First-principles data

- AlSc2F9 [P-3m1]: r²SCAN mean atomic volume 14.7 A^3/atom